| Formula | Space group | Theory | Result | measured |
|---|---|---|---|---|
| ScAlO3 perovskite | - | DFT-r2SCAN | lattice dilation term of the bandgap temperature coefficient at 300 K -0.06 meV/K; lattice expansion contribution to the zero-point renormalization of the band gap -26 meV; thermal expansion contribution to the band gap renormalization at 300 K (including zero-point expansion) -34 meV | - |
| rock-salt CaO | Fm-3m, #225 | DFT-r2SCAN | temperature derivative of the energy gap at 300 K -0.26 meV/K; band gap ZPR -373 meV; E_g(300 K) − E_g(static lattice) -398 meV; thermal shift of the energy gap on going from 0 to 300 K -25 meV; mean ε_∞ 3.50 | electronic permittivity 3.28 (square of refractive index, labelled sodium D line) |